With band alignment (HSE06, as a correction to r2SCAN), we obtain for the (0 0 1) facet of Mo2Hg3O9 (P21/m) (remark: from the mean of two unlike faces) a HSE06 electron injection barrier from cubic SiC of 0.92 eV, a HSE06 hole injection barrier from cubic SiC of 0.53 eV and a minimum band offset relative to cubic SiC at the most stable surface (HSE06) of 0.53 eV.
Calculations on the (0 0 1) facet of Ag2Pd5Mg (I4/mmm) with r²SCAN yield a specific surface energy of 1.39 J/m^2.
With r²SCAN, we obtain for Zr2Hf3Ge3 (Cmcm) a bulk elastic modulus of 136 GPa.
With r²SCAN, we obtain for Sn2CuZr (P4/nmm) a formation energy from the elements of -0.33 eV atom⁻¹.